DFT results

crystal	system	method	remark	result
isolated HfO2(111) slab of 2 cation planes built from the cubic P-43m phase	zero adsorbate coverage	HSE06 on r²SCAN+rVV10 geometries	not checked against measurements; the film left that phase as it relaxed, and what it became depends on the search; the k-mesh can miss a band edge	ionisation potential averaged over the two faces 7.86 eV; electron affinity averaged over both surfaces 1.69 eV; theoretical band gap (counting any surface states) 6.2 eV
vacuum-separated Hf0.5Zr0.5O2 (010) slab containing 6 cation planes and constructed from the non-centrosymmetric orthorhombic structure (space group Pca2_1)	bare slab strained biaxially to -1.5%, with c as the polar axis and Hf planes alternating with Zr planes	r²SCAN+rVV10	the same calculation in HSE06 missed its lab check; the k-mesh can miss a band edge	IE from the bulk valence band edge (two-face mean) 7.59 eV
a free-standing (100) film of 6 cation layers cut from antipolar orthorhombic (Pbca) ZrO2	indexed on a 10.1 × 5.3 × 5.1 Å cell, with 2 × (O replaced by 2 F) on each face per 27 Å² cell	one-shot HSE06 on r²SCAN+rVV10 orbitals and geometries	this method missed its lab check; the k-mesh can miss a band edge	IE from the bulk valence band edge (two-face mean) 8.84 eV
free-standing (100) film of 2 cation layers cut from body-centred tetragonal (P42/mnm) AlN	indexed with a = 5.3 Å, b = 5.3 Å, c = 3.1 Å, no adsorbates	one-shot HSE06 on r²SCAN+rVV10 orbitals and geometries	not checked against measurements; the film left that phase as it relaxed, and what it became depends on the search; the k-mesh can miss a band edge	ionisation potential averaged over the two faces 6.51 eV; electron affinity averaged over both surfaces 1.40 eV; theoretical band gap (counting any surface states) 5.1 eV
freestanding anatase (I41/amd) TiO2 (001) slab with 4 cation layers	zero adsorbate coverage	one-shot HSE06 on r²SCAN+rVV10 orbitals and geometries	not checked against measurements; the k-mesh can miss a band edge	ionisation potential averaged over the two faces 7.50 eV
a free-standing (100) film of 6 cation layers cut from polar orthorhombic (Pca21) HfO2	polar axis c, 1×2 cell, bare, doped with 1 Al for Hf and 1 interstitial H per 51 Å² cell, dopants in the outermost cation layer	r²SCAN+rVV10	not checked against measurements; the doped film is only metastable; the k-mesh can miss a band edge	ionization potential (IP) at the face nearest the dopants 7.54 eV; ionisation energy of the far face 7.67 eV; χ (dopant-side surface) 3.23 eV; electron affinity (E_vac − EC), far face 3.37 eV; theoretical band gap (counting any surface states) 4.3 eV
substrate-free film of 5 cation planes cut parallel to (110) from a halite-type MgO crystal (Fm-3m)	zero adsorbate coverage	r²SCAN+rVV10	the same calculation in HSE06 missed its lab check; the k-mesh can miss a band edge	IE from the bulk valence band edge (two-face mean) 6.14 eV
freestanding rutile-type SnO2 (P42/mnm) nanosheet with (101) faces and a thickness of 4 cation layers	zero adsorbate coverage	r²SCAN+rVV10	the same calculation in HSE06 missed its lab check; the k-mesh can miss a band edge	IE from the bulk valence band edge (two-face mean) 7.89 eV